Calculated properties

We ran rev-vdW-DF2 on SiF4 adsorbed on the Ir(100) surface and found that its ΔZPE_ads is 0.02 eV, its Bader net charge Q_ads is -0.05 e, its ΔΦ (after minus before adsorption) at one adsorbate per 1.19 nm² is -0.05 eV and its largest harmonic frequency of the adsorbed species is 983 cm^-1.
We ran rev-vdW-DF2 on cyclo[CH2CH2CH2CH2CH2] adsorbed on Pt(111) and found that its ΔZPE_ads is -0.07 eV, its Bader net charge Q_ads is 0.09 e, its ΔΦ (after minus before adsorption) at one adsorbate per 1.29 nm² is -0.57 eV and its largest harmonic frequency of the adsorbed species is 2998 cm^-1.